Computed values

ordered Hf0.5Zr0.5O2 [P2_1], Ag replacing Zr, an ordered alloy by DD-RSH-CAM -> zero-phonon line (ZPL) for electron capture at q = -2 3.46 eV, reorganization energy for electron capture by the q = -2 defect 1.17 eV, average vibrational quantum for electron capture by a centre of charge -2 67 meV, Huang–Rhys factor S (lower bound, electron capture, q = -2) 17.4, classical electron capture barrier for charge state -2 1.12 eV, luminescence band maximum for radiative capture of an electron by the defect with charge -2 2.29 eV
Ge4SeS3 [P-1], Ir on Ge's site, an ordered alloy, on the 2i site with 2 S + 1 Se neighbours at a mean 2.48 Å by r2SCAN+rVV10 with HSE06 band edges (remark: a charge may not be stable) -> zero-phonon line (ZPL) for electron capture at q = 0 0.87 eV, reorganization energy for electron capture by the q = 0 defect 0.28 eV, average vibrational quantum for electron capture by a centre of charge 0 22 meV, Huang–Rhys factor S (lower bound, electron capture, q = 0) 12.5, classical electron capture barrier for charge state 0 0.32 eV, PL band width W(300 K) for electron capture by the 0 state 0.29 eV